{"compound": "NaSrHgBi intermetallic", "space_group": "F-43m", "method": "DFT-LDA", "lowest optical-branch frequency at the BZ center (negative for an imaginary mode) [cm^-1]": 49.22}
{"compound": "ZrCuSn", "space_group": "P63mc", "method": "r2SCAN meta-GGA", "lowest optical-branch frequency at the BZ center (negative for an imaginary mode) [cm^-1]": 92.94}
{"compound": "yttrium lutetium iron oxide (Y₂LuFeO)", "space_group": "P4/mmm", "system": "at 15 GPa", "method": "r2SCAN meta-GGA", "lowest optical-branch frequency at the BZ center (negative for an imaginary mode) [cm^-1]": 87.94}
{"compound": "potassium sodium zinc hydride (KNa₂ZnH₅)", "space_group": "Immm", "system": "-0.5% (001) biaxial strain", "method": "r²SCAN+D3(BJ)-ATM", "lowest optical-branch frequency at the BZ center (negative for an imaginary mode) [cm^-1]": 87.96, "ε_∞ (isotropic average)": 3.831, "zero-frequency electronic refractive index (directional average)": 1.957}
{"compound": "BaFeSO6", "space_group": "P312", "method": "DFT (PBEsol)", "lowest optical-branch frequency at the BZ center (negative for an imaginary mode) [cm^-1]": 97.24}
{"compound": "Li₂GeTe₃", "space_group": "Imm2", "method": "PET-OMat-S (machine-learned potential)", "lowest optical-branch frequency at the BZ center (negative for an imaginary mode) [cm^-1]": 32.57}
{"compound": "MgMn2Hg2Te5", "space_group": "Imm2", "system": "on the lattice of MgCd2Hg2Te5", "method": "DFT (PBEsol)", "lowest optical-branch frequency at the BZ center (negative for an imaginary mode) [cm^-1]": 22.02}
{"compound": "Cd₅Se₂Te₃", "space_group": "I-4m2", "method": "r2SCAN meta-GGA", "lowest optical-branch frequency at the BZ center (negative for an imaginary mode) [cm^-1]": 29.64, "κ_l,avg (300 K) [W/m·K]": 3.900, "κ_L perpendicular to c at 300 K [W/m·K]": 4.169, "mean κ_lat of the monoisotopic crystal at T = 300 K [W/m·K]": 3.943}